Task: estimate the HSE06 result for monoclinic K2SnHfSe4 (potassium tin hafnium selenide) [No. 10] (+1.12% shear strain between [100] and [010]).
Answer: computed smallest direct gap 0.791 eV